Task: estimate the DFT (PBE) result for Tl2Te5 (I4/m).
Answer: formation energy per atom -0.1 eV per atom